Calculated properties

Crystal; Symmetry; Functional; Static dielectric constant
SrCaNCl; P-6m2, hexagonal; DFT-PBEsol; 15
Ba4AsCl5; Immm; DFT-PBEsol; 10